How well do first-principles methods describe Tl2Mn(SO4)2·6H2O (P21/c)?

Density
- calculated, r²SCAN+U+rVV10: 3.8 g/cm³
- lab: 3.685 g/cm³ (Tutton salt (schönite type), single crystal, 293 K)